Ga4In2As5Sb [P3m1] by GGA-PBEsol -> shear modulus (Hill average) 29.38 GPa, Young's modulus (Hill average) 75.50 GPa, elastic constant C11 97.60 GPa, elastic constant C12 40.91 GPa, elastic constant C13 30.52 GPa, elastic constant C33 129.1 GPa
Cs2AuF [Cmcm] by GGA-PBEsol -> volume 32.9 Å³/atom
Al6As5Sb [P-4m2, #115] by PET-OMAD-S (machine-learned potential) -> energy of formation -0.37 eV/atom
Ba2CdB2O6 [C2/m, #12], [010] axis strained uniaxially by +3% by r²SCAN -> energy relative to the unstrained cell 5.943 meV/atom, uniaxial stress, positive in tension 4.615 GPa
Sr4AsI5 [C2/m, #12] by r²SCAN -> energy of formation -1.99 eV/atom
FePb [P6/mmm] by r2SCAN+rVV10 -> volume 20.2 Å³/atom
HfV2O [Cmmm] by r²SCAN -> net moment 0.26 μB/atom
Ti3CoPt2Ge3 [R32, #155] by r2SCAN+rVV10 -> computed band gap 0.00 eV